First-principles data

As measured, unstrained ZnO (wurtzite, P63mc) has a band gap of 3.37 eV.
Q: What does DD-RSH-CAM give for ZnO (P3m1) (-1.2% biaxial strain in the (0001) plane)?
A: The calculated energy band gap is 3.81 eV.

Task: estimate the LDA result for MgZn2O3 (P3m1) (+1% biaxial strain in the (0001) plane).
Answer: strain energy 1.928 meV per atom and average in-plane stress (tensile positive) 2.714 GPa

Q: What does r2SCAN give for SiGe (P21) (-3% uniaxial strain along [100])?
A: The lattice parameter a is 5.632 Å, the lattice constant b is 6.996 Å, the lattice constant c is 5.832 Å, the density is 4.367 g/cm^3, the mean distance to the closest neighbouring atom is 2.386 Å and the distance from germanium to the closest atom in its first coordination shell is 2.375 Å.

Task: estimate the r2SCAN result for Si5C2Ge3 (R3m) (at 8 GPa) (remark: without LO-TO splitting).
Answer: top zone-centre optical mode 772 cm⁻¹

Task: estimate the PBEsol result for CdGeTeO6 (P312).
Answer: c33 145.4 GPa, c44 37.51 GPa, Poisson's ratio (Hill) 0.315, speed of sound (longitudinal, polycrystalline) 5.692 km s⁻¹, polycrystalline shear wave velocity 2.961 km s⁻¹ and Debye temperature from elastic constants 431.0 K

Task: estimate the PBEsol result for Ag4Au2In (Cm).
Answer: calculated energy band gap 0.00 eV

Q: What does MS1 give for TiTa2Mo6 (P-31m)?
A: The E_f is -0.12 eV atom⁻¹.

Q: What does r2SCAN give for HfNb2MoO6 (R3) (on the lattice of HfV2MoO6) (remark: doubtful: the cells may be in different spin or electronic states, so their differences needn't come from the stated change)?
A: The DOS near EF (about ±0.2 eV) is 0.520 states/eV per atom.